First-principles data

| Formula | Symmetry | Method | Result |
|---|---|---|---|
| monoclinic C6H10O5 | P21 | r²SCAN+rVV10 | nearest neighbours (H–O) 0.98 Å; nearest neighbours (C–H) 1.09 Å; nearest neighbours (C–O) 1.20 Å |
| orthorhombic InGaRhS4 | Imma | r2SCAN | nearest neighbours (Ga–S) 2.36 Å; nearest neighbours (Rh–S) 2.40 Å; nearest neighbours (In–S) 2.58 Å |
| hexagonal ScZn2 | P-62m | r2SCAN | nearest neighbours (Zn–Zn) 2.57 Å; nearest neighbours (Sc–Zn) 2.78 Å |
| tetragonal Ti2Co2Cu2GaAl | P-4m2 | r2SCAN | nearest neighbours (Co–Al) 2.56 Å; nearest neighbours (Cu–Ga) 2.56 Å; nearest neighbours (Ti–Co) 2.56 Å; nearest neighbours (Ti–Cu) 2.56 Å |
| trigonal LaYZn2Ga2 | P3m1 | r2SCAN | nearest neighbours (Zn–Ga) 2.59 Å; nearest neighbours (Y–Zn) 2.96 Å; nearest neighbours (La–Ga) 3.13 Å |
| monoclinic Ra2VSe4 | P21/m | r²SCAN+rVV10 | nearest neighbours (V–Se) 2.31 Å; nearest neighbours (Ra–Se) 3.32 Å |
| BaCo(SO4)2 | P-1 | r²SCAN+U | nearest neighbours (S–O) 1.45 Å; nearest neighbours (Co–O) 2.03 Å; nearest neighbours (Ba–O) 2.73 Å |
| monoclinic Ti2AsTe6 | C2/m | r²SCAN+rVV10 | nearest neighbours (Ti–Te) 2.76 Å; nearest neighbours (As–Te) 2.84 Å |